DFT results

[optB88-vdW//rev-vdW-DF2] splitting of surface-bound Ta(HI)NI into surface-bound TaNI and HI on the nitrogen-terminated (10-11) face of the epsilon phase of TaN (remark: the same calculation in rev-vdW-DF2 missed its lab check): intrinsic activation energy of the surface step, from the adsorbed reactant = 0.41 eV
[detailed balance with unit sticking on optB88-vdW//rev-vdW-DF2] PH3 adsorbed on the Al/Rh-terminated RhAl(110) surface (remark: the same calculation in rev-vdW-DF2 missed its lab check on binding energies): log10 of the thermal desorption rate constant k_des in s⁻¹ at 200 °C = 0.3, log10 of the thermal desorption rate constant k_des in s⁻¹ at 300 °C = 2.9, log10 of the thermal desorption rate constant k_des in s⁻¹ at 400 °C = 4.7
[RPBE//r2SCAN+rVV10] fluorinated monoclinic HfO2(-111), with 18.3 F per nm², reaction Hf* + 4 F* + Ga(NMe2)3(g) → Hf vacancy + HfF3(NMe2)(g) + GaF(NMe2)2(g) at a top Hf atom (originally bonded to already come out onto the surface, 6.3 Å from its site, and has 6 F), in a rebuilt form of the surface, 1.31 nm² cell (remark: r2SCAN+rVV10 missed its lab check on which materials etch; the surface has many rebuilt forms, and lower ones may exist; the surface is metastable, as it has a lower form): overall reaction energy, normalized per atom removed = 1.30 eV
[DD-PBE0 on HSE06 geometries] monoclinic InGaZnO4 in #10, Os atom occupying a Ga lattice site (Os_Ga), Ga and Zn ordered in rows, charge +2, spin 1/2, about Cs symmetry, nucleus: O with 1 Os at 1.82 Å, 1 Ga at 2.01 Å and 1 Zn at 2.15 Å, 1.82 Å from the atom with the most spin, mean of 2 alike: a_iso(¹⁷O) = -9.68 MHz, axial component of the ¹⁷O hyperfine tensor, (A∥ − A_iso)/2 = -19.4 MHz, eQV_zz/h at the ¹⁷O nucleus = 6.96 MHz, net unpaired spin inside the atomic Voronoi polyhedron = 0.103 electrons
[harmonic transition-state theory on r2SCAN+rVV10//rev-vdW-DF2] Al(CH3CH(CH2)CH3)(Me-amd)* → Al(Me-amd)* + CH3CH(CH2)CH3* on the Al/Co-terminated CoAl(110) surface, Me-amd: N,N'-dimethylacetamidinate (remark: the same calculation in rev-vdW-DF2 missed its lab check on barriers; the slab's lower magnetic state isn't used): base-10 logarithm of the forward reaction rate constant in s⁻¹ at 200 °C = 12.8, base-10 logarithm of the forward reaction rate constant in s⁻¹ at 300 °C = 13.0, base-10 logarithm of the forward reaction rate constant in s⁻¹ at 400 °C = 13.1, log₁₀(k_−1/s⁻¹), reverse step, per site with θ = 1 for each reacting adsorbate, T = 300 °C = 8.2
[rev-vdW-DF2] SiH2Cl2 adsorbed on the Si/Ti-terminated Ti5Si3(0001) surface (remark: the program warned about an electronic state; some starts fell apart, so it may be short-lived): minimum bond length from adsorbed-species chlorine to surface titanium = 2.47 Å, minimum bond length from adsorbed-species silicon to surface titanium = 2.52 Å, minimum bond length from adsorbed-species hydrogen to surface titanium = 1.86 Å, max. Cl-Si bond length (adsorbate) = 2.27 Å, adsorbate Si–H bond length = 1.64 Å
[RPBE + transition-state theory with r2SCAN vibrations] Si adatom on the Si/Ta-terminated (101) surface of CuAl2-type Ta2Si, bulk-terminated, minimum-surface-energy termination (remark: the same calculation in r2SCAN missed its lab check on pure metals' adatoms; this ideal face wouldn't be stable in equilibrium; the path runs obliquely to this direction): base-10 logarithm of the defect diffusion coefficient (cm²/s) across [-1-11] at 300 °C = -18.7
[LAK on r2SCAN geometries] a-InZnO (In:Zn = 1:3), interstitial H (charge 0; as H on metal; nearest metals Zn at 1.7 Å, Zn at 2.1 Å, Zn at 2.5 Å, Zn at 2.8 Å and Zn at 3.1 Å) (remark: not checked against measurements; a learned potential made the glass; the structure isn't a minimum in HSE06; this form is never the stable one in HSE06): rms EPR linewidth ΔB_rms (whole pattern, In, Ga and H hyperfine structure) = 14.1 mT, standard deviation σ of the entire In, Ga and H hyperfine pattern in ESR after removing the nucleus with the largest contribution = 3.5 mT, PR_spin (fraction of cell, ≈150 atoms) = 0.057
[r2SCAN ΔSCF on HSE06 geometries] SiO2/Si3N4 interface, Si atom (bonded to 3 O at 1.62 to 1.67 Å and 1 Si at 2.35 Å; 1.4 Å from the defect's centre; 3.1 Å into the amorphous SiO2 from the interface) at an O vacancy (charge 0; 4.0 Å into the amorphous SiO2 from the interface) in a stack (remark: atoms' shifts narrowly missed their lab check; one small model of the interface; the frozen core made Si's shifts 12% too large in test molecules): Si 2p core-level shift relative to the same atom in the defect-free structure = -0.61 eV
[LAK on r2SCAN geometries] Si-substituted InAs (F-43m, In-site dopant fraction 6.25%, dopant concentration 1.1×10²¹ cm⁻³), neutral dopants in a periodic supercell, lattice constants fixed at the undoped r2SCAN+rVV10 values, without SOC (remark: not checked against measurements): VBM shift upon doping, with host-core alignment = -0.102 eV, VBM spectral weight = 94 %, atom-projected weight of Si at the valence band edge E_V = 0.6 %, E_C(doped) − E_C(undoped) with the host cores aligned = -0.225 eV, fraction of spectral weight preserved at the conduction band edge = 95 %, proportion of the CBM wavefunction residing on Si = 3.8 %
[DFT-HSE06] interstitial O in amorphous In-Ga-Zn oxide (In:Ga:Zn = 2:1:1), at a site where it rests at charge 0 as a peroxide ion, with O bonded to In at 2.25 Å, In at 2.30 Å, In at 2.63 Å, and O bonded to In at 2.18 Å, In at 2.29 Å, In at 2.30 Å (remark: a learned potential made the glass; not checked against measurements, and a related check on crystals missed; a single hole may be bound too weakly; one site in one model; includes a lasting rearrangement of the glass): (0/-) charge transition level below the CBM = 0.45 eV, (-/2-) charge transition level below the CBM = 1.60 eV, (0/-) charge transition level above the VBM = 1.80 eV, (-/2-) charge transition level above the VBM = 0.64 eV
[r2SCAN+rVV10] free-standing Hf0.5Zr0.5O2 slab (parent phase: polar orthorhombic Pca21, orientation: (001), cation layers: 4), [001] polar axis, Hf and Zr on alternating atomic planes, pristine surfaces identified by the unrelaxed slab's polarization (remark: not checked against measurements; the film left that phase as it relaxed, and what it became depends on the search): surface excess energy per unit area relative to the parent crystal, averaged over both sides = 1.793 J m⁻², total energy relative to the bulk m-phase (P21/c) = 779.0 meV per cation, E_vac at the face with positive polarisation charge referenced to E_vac at the face with negative polarisation charge = 0.00 eV
[r2SCAN+rVV10] hydroxylated m-ZrO2(-111) slab carrying 4.5 bridging OH per nm², reaction O-H* + MoCl5 → O-MoCl4* + HCl at a full inhibitor layer of acetylacetone (enol) (bound by Hacac + OH* → C5H7O2* + H2O; 3.0 per nm²), less one molecule per cell,, 1.33 nm² periodic slab model (remark: not checked against measurements; from a constrained structure, not a true saddle; the reference layer relaxed to a lower form; the top may be a constrained point on the way into the layer): transition-state energy relative to the separated reactants = -0.27 eV, inhibitor-induced shift in transition-state energy (inhibited minus uninhibited surface, each at its best site) = 1.82 eV
[DFT-r2SCAN] hexagonal InP in #186, slip by [0001] on (10-10), glide plane in the 2.41 Å interlayer gap (remark: not checked against measurements; the true top may lie between two points): unstable SFE with out-of-plane relaxation only = 1498 mJ/m², position of the unstable stacking fault as a fraction of the slip vector (normal relaxation only) = 0.28, theoretical shear strength from the maximum slope of the γ-surface slip path, with relaxation only perpendicular to the slip plane = 13.41 GPa
[ωB97M-V//ωB97X-D3(BJ)] the gas-phase dissociative electron attachment e⁻ + Cr(PF3)2 → Cr(PF3)⁻ + PF3 (remark: not checked against measurements): reaction threshold energy from thermochemistry at 0 K = -0.50 eV
[DFT-HSE06] MgO in Fm-3m, interstitial H, with the pure elements as reservoirs (remark: not checked against measurements): formation energy with the Fermi level at midgap = 1.84 eV, equilibrium charge state for a mid-gap Fermi level = 1 e, formation energy (charge +1, Fermi level at VBM) = -1.43 eV, formation energy (charge -1, Fermi level at VBM) = 8.25 eV
[r2SCAN+rVV10] alpha-AlF3 (01-12), 6-fold coordinated site, ligand transfer F* + Hacac → acac* + HF, which hands acac to a top Al atom (originally bonded to 6 F), in-plane supercell area: 1.92 nm2: ZPE correction to the activation energy from the adsorbed state = -0.08 eV, ZPE correction to the transition-state energy (vs. separated reactants) = -0.03 eV, zero-point energy correction to the pre-reaction adsorption energy = 0.05 eV
[rev-vdW-DF2//r2SCAN+rVV10] bare tungsten(110), reaction Mo(CO)6 → Mo(CO)5* + CO* at a full inhibitor layer of ethanethiol (bound by EtSH → C2H5S* + ½ H2; 6.1 per nm²), less one molecule per cell,, 1.48 nm² periodic slab model (remark: not checked against measurements; other bonds change too; the inhibitors move aside, over an unknown barrier): reaction energy before product desorption, relative to the separated reactants = -1.72 eV
[r2SCAN+rVV10] bare germanium (001) wafer surface, 2×1 reconstructed, reaction PH3(g) → PH2* + H* (dissociative adsorption; PH2 goes to the Ge atom and H to the P atom) at the two atoms of one dimer (bare Ge and bare P), 2.56 nm² simulation cell (remark: this method missed its lab check on barriers; the adsorbed state is at another site): forward reaction barrier from the adsorbed state = 1.02 eV
[DFT-PBEsol] α-PbO2-type TiO2 with 1 Si substituted for Ti per 8 formula units, no external stress (remark: the same calculation in r2SCAN+rVV10 missed its lab check; these methods wrongly put other TiO2 phases below rutile; the α-PbO2-type cell's phonons weren't tested): E_rel (rutile reference) = -23.3 meV per formula unit
[DFT-PBEsol] hexagonal Si3N4 in #176, β-Si3N4-type phase, tensile loading in the [10-10] direction, all other stresses zero: tensile stress (true) at 22.5% extension = 59.9 GPa, tensile stress (true) at 23.1% extension = 59.8 GPa, tensile stress (true) at 23.8% extension = 19.4 GPa
[rev-vdW-DF2] decomposition SiFN(CH3)2* → SiN(CH3)2* + F* over Si-terminated IrSi(011), indexed with b < a < c (remark: not checked against measurements): reaction energy E_rxn, non-interacting separate adsorbates = 0.44 eV
[r2SCAN-D4//PBE0-D3(BJ)] gas-phase reaction AlH2(tBu) → AlH3 + Me2C=CH2 (remark: not checked against measurements): ΔH_298K for the reaction = 87.8 kJ/mol
[ωB97X-D3(BJ)] the gas-phase protolysis Rh(CH2CHCHCH2)Cp + HCOOH → Rh(CH2CHCHCH2)(HCOO) + CpH: distance between the newly bonded Rh and O atoms in the first product = 2.14 Å, BO_Mayer(Rh–O) of the new bond in product 1 = 0.78, q_Rh (Hirshfeld, product 1) = 0.36 e, newly formed H–C bond distance in product 2 = 1.11 Å, MBO(H–C) for the new bond in the second product = 0.92
[DD-PBE0 on r2SCAN geometries] an extra Al atom in amorphous sp²-bonded BN, mean over cells' lowest sites (remark: not checked against measurements; the glass is a bond-switching model; a charge between them is left out, as it didn't stay on the guest): (3+/+) charge transition level above the VBM = 0.37 eV
[rev-vdW-DF2] BF3 adsorbed on bare CoSi2(111), ending in a Si-Co-Si trilayer, coverage 0.91 per nm², reacted: split into BF2 (on Co) and F (on Si), 1 B-F bond opened (remark: not checked against measurements; other products may be lower): energy change on reactive adsorption of the gas-phase molecule (negative if exothermic) = -0.33 eV
[PBE0-D3(BJ)//ωB97X-D3(BJ)] gaseous ScF, name: scandium monofluoride: singlet–triplet electronic energy gap (E_T − E_S) = -0.01 eV
[r2SCAN+rVV10] otherwise H-covered Si(001)-2×1 with rebonded SB steps, reaction BH3(g) → BH2* + H* (dissociative adsorption) at the two atoms of the upper terrace's last dimer (bare Si and bare Si), 4.73 nm² cell: R(B-Si) in the transition-state geometry, new bond = 1.98 Å, R(H-Si) in the transition-state geometry, new bond = 1.52 Å, transition-state interatomic distance of the B–H bond broken in the reaction = 1.94 Å, lower limit of the transition-state imaginary frequency = 277 1/cm
[ωB97M-V//ωB97X-D3(BJ)] gaseous MoCp(CO)(NO), name: carbonyl(cyclopentadienyl)(nitrosyl)molybdenum: singlet–triplet electronic energy gap (E_T − E_S) = 0.20 eV
[r2SCAN+rVV10//rev-vdW-DF2] HCl* → Cl* + H* on CO-precovered Ir(111) (5.8 CO/nm²), periodic surface cell of 1.03 square nanometres (remark: the same calculation in rev-vdW-DF2 missed its lab check on clean surfaces' barriers; any barrier to entering the layer is left out): transition-state energy relative to the gas-phase reactant = -0.32 eV
[r2SCAN+rVV10] ZnEt2 adsorbed on Ru(0001), with a full layer of H in fcc hollows, intact molecule, surface coverage 0.63 nm^-2 (remark: not checked against measurements): adsorption energy (negative if bound) = -0.63 eV
[DFT-r2SCAN] w-Zn0.67Mg0.33O containing uncompensated V_O at 6.25% of the O sites, cell and ions relaxed to zero stress, single Zn32Mg16O45 SQS cell (remark: not checked against measurements): basal-plane static dielectric constant at fixed strain = 8.27, c-axis static dielectric constant, strain-clamped = 9.31